Simulation summary

[BLYP] SnHg2STe2 in Imm2, #44: near-Fermi-level density of states (DOS, window half-width ≈ 0.2 eV) = 0.295 states/eV per atom
[DFT-r2SCAN] CdMoF6 in R-3, #148, at the lattice parameters of ZnMoF6: near-Fermi-level density of states (DOS, window half-width ≈ 0.2 eV) = 0.919 states/eV per atom, spin polarization around the Fermi energy = 100 %, largest on-site spin moment = 1.742 Bohr magnetons
[DFT-r2SCAN] rock-salt GaTe in Fm-3m: near-Fermi-level density of states (DOS, window half-width ≈ 0.2 eV) = 0.385 states/eV per atom, Fermi velocity averaged over the Fermi surface = 11.67 10⁵ m/s
[optB86b-vdW] CsRbBi3 in Fmmm, #69: near-Fermi-level density of states (DOS, window half-width ≈ 0.2 eV) = 0.243 states/eV per atom
[EV93] Re5Fe in Cmmm: near-Fermi-level density of states (DOS, window half-width ≈ 0.2 eV) = 0.848 states/eV per atom, spin polarization around the Fermi energy = -2.03 %, largest on-site spin moment = 1.849 Bohr magnetons
[SOGGA] Ta3Ir4Ag in P4/mmm, #123: near-Fermi-level density of states (DOS, window half-width ≈ 0.2 eV) = 0.875 states/eV per atom
[DFT-r2SCAN] Ni3In4Sn in P4mm, #99, ε = +2.25% along [110], all other strain components zero (remark: doubtful): near-Fermi-level density of states (DOS, window half-width ≈ 0.2 eV) = 0.473 states/eV per atom
[DFT-r2SCAN] URhAl in P-62m: near-Fermi-level density of states (DOS, window half-width ≈ 0.2 eV) = 0.971 states/eV per atom, spin polarization around the Fermi energy = 45.07 %, largest on-site spin moment = 2.009 Bohr magnetons; vs experiment: ordered moment = 0.94 μB (ZrNiAl type, for U, polarized neutron diffraction)
[r2SCAN+D3(BJ)-ATM] BaCuSO in Pmmm, +0.75% uniaxial strain along [001]: near-Fermi-level density of states (DOS, window half-width ≈ 0.2 eV) = 0.375 states/eV per atom, Fermi velocity averaged over the Fermi surface = 4.587 10⁵ m/s
[LDA (VWN)] Ru2RhCo4Ni in P4/mmm, #123: near-Fermi-level density of states (DOS, window half-width ≈ 0.2 eV) = 1.624 states/eV per atom, largest on-site spin moment = 0.000 Bohr magnetons
[rMS-RPBEl] SrMoSe3 in Pm-3m: near-Fermi-level density of states (DOS, window half-width ≈ 0.2 eV) = 0.695 states/eV per atom
[AM05] bcc aluminium, at a pressure of 2.5 GPa: near-Fermi-level density of states (DOS, window half-width ≈ 0.2 eV) = 0.404 states/eV per atom, Fermi velocity averaged over the Fermi surface = 15.96 10⁵ m/s
[DFT-PBEsol] YHf4Ni5 in P4/mmm, #123: near-Fermi-level density of states (DOS, window half-width ≈ 0.2 eV) = 0.846 states/eV per atom
[DFT-PBEsol] face-centered cubic columbium: near-Fermi-level density of states (DOS, window half-width ≈ 0.2 eV) = 1.473 states/eV per atom, Fermi velocity averaged over the Fermi surface = 5.223 10⁵ m/s
[DFT-PBEsol] Ru5InAl4 in P4/mmm: near-Fermi-level density of states (DOS, window half-width ≈ 0.2 eV) = 0.859 states/eV per atom, shear modulus (VRH average) = 104.9 GPa, E_Hill = 270.1 GPa, c11 = 316.7 GPa, c12 = 154.2 GPa, c13 = 162.5 GPa
[r2SCAN+rVV10] Lu3PdNi2 in P4/mmm, #123: near-Fermi-level density of states (DOS, window half-width ≈ 0.2 eV) = 0.564 states/eV per atom
[DFT-PBEsol] FeCo4In5 in P4/mmm: near-Fermi-level density of states (DOS, window half-width ≈ 0.2 eV) = 0.835 states/eV per atom, spin polarization around the Fermi energy = -12.35 %, largest on-site spin moment = 2.231 Bohr magnetons
[v2-sregTM] PdNi2Zn in P4/mmm, #123, at the lattice parameters of PdNi2Al: near-Fermi-level density of states (DOS, window half-width ≈ 0.2 eV) = 0.722 states/eV per atom, Fermi velocity averaged over the Fermi surface = 3.652 10⁵ m/s, spin polarization around the Fermi energy = -54.39 %, largest on-site spin moment = 0.569 Bohr magnetons
[DFT-HSE06] PdAgSn6 in R-3, #148, at the lattice parameters of NiAgSn6: near-Fermi-level density of states (DOS, window half-width ≈ 0.2 eV) = 0.289 states/eV per atom
[MS2] Cu7Si2 in P-3m1, #164: near-Fermi-level density of states (DOS, window half-width ≈ 0.2 eV) = 0.237 states/eV per atom
[r2SCAN+D3(BJ)] La2Sc4Sb2S in Cm, #8, at the lattice parameters of La2Sc4As2S: near-Fermi-level density of states (DOS, window half-width ≈ 0.2 eV) = 0.812 states/eV per atom
[WC] Mg3Lu4Al in P4/mmm, #123, at the lattice parameters of Mg3Sc4Al: near-Fermi-level density of states (DOS, window half-width ≈ 0.2 eV) = 0.824 states/eV per atom
[vdW-DF-cx] Ru3Ge4 in R-3m (remark: doubtful: the average over energy may be far from the value at the Fermi level itself, and can even change the other way): near-Fermi-level density of states (DOS, window half-width ≈ 0.2 eV) = 0.524 states/eV per atom
[rev-vdW-DF2] Ti2SnSe6 in P-31m: near-Fermi-level density of states (DOS, window half-width ≈ 0.2 eV) = 0.404 states/eV per atom, shear modulus (VRH average) = 16.96 GPa, E_Hill = 44.04 GPa, c11 = 84.69 GPa, c12 = 33.60 GPa, c13 = 24.04 GPa